| Compound | Space group | Functional | Remark | Highest Γ-point phonon frequency [1/cm] |
|---|---|---|---|---|
| ZrNi6Si6 | P6/mmm | GFN1-xTB (tight binding) | without LO-TO splitting | 454 |